* Ga5NP3As (100) (No. 44), film thickness 7.5 Å: r2SCAN0 valence band maximum below the vacuum level 5.9 eV
* ordered CdIn1.5Ga0.5S4 (No. 5): PET-MAD-S 1.6 (machine-learned potential) speed of sound (shear waves, polycrystal) 1.961 km/s, Debye temperature derived from elastic moduli 222.2 K